DFT results

[DFT (PBEsol)] YPO4, thin (100)-oriented layer, with a thickness of about 10 Å: ionization potential = 7.31 eV
[DFT-LDA] CrSiTe3 (#148), nanosheet, 2 ML: ionization potential = 5.16 eV